compound, symmetry, method, calculated bandgap energy [eV]
Ca₃(BO₃)As, "P6₃/mmc, #194", HSE06 with spin-orbit coupling, 3.04